compound, system, method, remark, Zr 3d5/2 CLS relative to the substrate component [eV], initial-state Zr 3d5/2 chemical shift referenced to the substrate signal [eV], ΔBE_final(Zr 3d5/2) vs. substrate peak [eV]
hydroxylated monoclinic ZrO2(-111) surface (4.5 bridging OH/nm²), "surface Zr atom (bonded to 6 O, and to Cl of the adsorbate; 1.6 Å below the adsorbate-free surface's top heavy atom) beside reacted Cl2 (split into Cl (on Zr) and ClHO (with OH from the slab, on Zr)), at a coverage of 0.75/nm²", r2SCAN ΔSCF on r2SCAN+rVV10 geometries, "its lab check passed, but had no case like this; other products may be lower; less sure for a transition metal in a compound", -0.30, -0.38, 0.08